At the MACE-MPA-0 (machine-learned potential) level, chalcopyrite CuAlS2 (space group I-42d) (+4.5% uniaxial strain along [100], other dimensions held) shows an energy relative to the unstrained cell of 11.55 meV/atom and a uniaxial stress, positive in tension of 4.242 GPa.
According to PET-OMAD-S (machine-learned potential), VCoSi (space group Pnma) (-1% (001) biaxial strain) has an energy relative to the unstrained cell of 2.836 meV/atom and a mean in-plane stress, positive in tension of -3.932 GPa.
According to PBEsol, SrPbZr2O6 (space group I-42m) (uniaxial strain ε = +3% along [100]) has an energy relative to the unstrained cell of 6.840 meV/atom and a uniaxial stress, positive in tension of 5.492 GPa.
According to PBE, HfZrO4 (space group P-4m2) (-0.8% (001) biaxial strain) has an energy relative to the unstrained cell of 2.573 meV/atom and a mean in-plane stress, positive in tension of -4.621 GPa.
At the CHGNet 0.3.0 (machine-learned potential) level, TaPO5 (space group C2/c) (-1.2% (100) biaxial strain) shows an energy relative to the unstrained cell of 1.964 meV/atom and a mean in-plane stress, positive in tension of -1.974 GPa.
At the PET-OMat-S (machine-learned potential) level, Pb2ZrSnSe6 (space group Cm) (shear strain of +1.5% between the [100] and [010] directions) shows an energy relative to the unstrained cell of 0.229 meV/atom and a shear stress of 0.144 GPa.
According to MACE-MPA-0 (machine-learned potential), MgPbS2 (space group Pmmn) (uniaxial strain ε = -2% along [100]) has an energy relative to the unstrained cell of 2.342 meV/atom and a uniaxial stress, positive in tension of -1.661 GPa.
At the PET-OMAD-S+D3(BJ) (machine-learned potential) level, Zn2SSe (space group R3m) (uniaxial strain ε = +2.25% along [1-100]) shows an energy relative to the unstrained cell of 2.815 meV/atom and a uniaxial stress, positive in tension of 1.994 GPa.
At the SevenNet-0 (machine-learned potential) level, fcc Ni (+1.5% (001) biaxial strain) shows an energy relative to the unstrained cell of 3.222 meV/atom and a mean in-plane stress, positive in tension of 3.031 GPa.
According to PET-OMAD-S (machine-learned potential), zincblende AlN (-1.6% (110) biaxial strain) has an energy relative to the unstrained cell of 7.365 meV/atom and a mean in-plane stress, positive in tension of -7.056 GPa.
At the bond-order (force field) level, Cd4Se3Te (space group P3m1) (+3% uniaxial strain along [0001]) shows an energy relative to the unstrained cell of 4.894 meV/atom and a uniaxial stress, positive in tension of 1.818 GPa.
According to MACE-MPA-0 (machine-learned potential), ZrTiGe4O12 (space group C2) (shear strain of +2.4% between the [001] and [010] directions) has an energy relative to the unstrained cell of 1.058 meV/atom and a shear stress of 1.000 GPa.
At the GFN1-xTB (tight binding) level, TiMoS3Se (space group P3m1) ([11-20] axis strained by -1.5%, remaining dimensions unchanged) (remark: doubtful: it relaxed to a cell whose proportions differ from the given one's by over 8%) shows an energy relative to the unstrained cell of 1.586 meV/atom and a uniaxial stress, positive in tension of -1.942 GPa.
According to PET-OMat-S (machine-learned potential), CrCdSTe (space group P3m1) (+1% uniaxial strain along [1-100]) has an energy relative to the unstrained cell of 0.272 meV/atom and a uniaxial stress, positive in tension of 0.425 GPa.
According to PBE, Sn4GeSi3 (space group Pmm2) (+1.2% (010) biaxial strain) has an energy relative to the unstrained cell of 2.745 meV/atom and a mean in-plane stress, positive in tension of 1.315 GPa.
At the MACE-MPA-0 (machine-learned potential) level, KRbAu2 (space group Fm-3m) (-0.8% (001) biaxial strain) shows an energy relative to the unstrained cell of 0.326 meV/atom and a mean in-plane stress, positive in tension of -0.191 GPa.